Computed values

With HISS, we obtain for the (010) surface of ScInAl2N4 (C2/m) (6.1 Å film) a valence band maximum below the vacuum level of 5.06 eV.

Calculations on the (0 0 1) face of monoclinic ScSe$_2$ (C2/m) (10.4 Å film) with r²SCAN+rVV10 yield a valence band maximum below the vacuum level of 5.49 eV.

With r²SCAN+D3(BJ)-ATM, we obtain for the (0 1 0) face of orthorhombic HgCd$_3$O$_4$ (Pmn2$_1$) (12.7 Å film) a valence band maximum below the vacuum level of 5.91 eV.

With HSEsol, we obtain for the (0 0 1) face of β-zinc molybdenum oxide (7.3 Å film) a valence band maximum below the vacuum level of 8.64 eV.

With rVV10, we obtain for a free-standing 2D crystal of trigonal Hf$_3$S$_5$Te (P31m) (1 layer) a valence band maximum below the vacuum level of 5.97 eV.

With HISS+SOC, we obtain for the (0 1 0) face of monoclinic Pb$_4$S$_3$Se (P2$_1$/m) (6.3 Å film) a valence band maximum below the vacuum level of 5.10 eV.

Calculations on the (0 0 1) face of pyrite-type GeN$_2$ (Pa$\bar{3}$) (11.7 Å film) with HSE06 hybrid DFT yield a valence band maximum below the vacuum level of 5.50 eV.

Calculations on the (001) surface of PtO2 (Pa-3) (12.3 Å film) with r2SCAN meta-GGA yield a valence band maximum below the vacuum level of 6.64 eV.

Calculations on a S-for-F substitution (SF) in a sheet of AcFBrI (1 in 9) with HSE06 hybrid DFT (remark: doubtful) yield a valence band maximum below the vacuum level of 7.10 eV.

Calculations on the (1 1 0) face of orthorhombic SnCu$_2$SSe$_2$ (Cmc2$_1$) (5.9 Å film) with HSE06 hybrid DFT yield a valence band maximum below the vacuum level of 5.70 eV.

Calculations on a free-standing 2D crystal of monoclinic PtSSe (C2/m) (3 layers) with HSE06+D3 yield a valence band maximum below the vacuum level of 5.74 eV.

Calculations on the (001) surface of Ca2SiS4 (Fddd) (11.2 Å film) with DFT (PBEsol) yield a valence band maximum below the vacuum level of 6.06 eV.

With DFT (PBEsol), we obtain for the (10$\bar{1}$0) face of hexagonal caesium auride oxide (P6$_3$/mmc) (13.4 Å film) a valence band maximum below the vacuum level of 3.16 eV.

Calculations on the (11-20) surface of 2H-YCuO2 (P63/mmc) (8.8 Å film) with HSE06 hybrid DFT yield a valence band maximum below the vacuum level of 4.72 eV.

With vdW-DF2, we obtain for the (11$\bar{2}$0) face of rhombohedral barium bismuth oxide (6.2 Å film) a valence band maximum below the vacuum level of 5.74 eV.

Calculations on a free-standing 2D crystal of GaIn$_7$Se$_8$ with HISS (remark: doubtful) yield a valence band maximum below the vacuum level of 6.69 eV.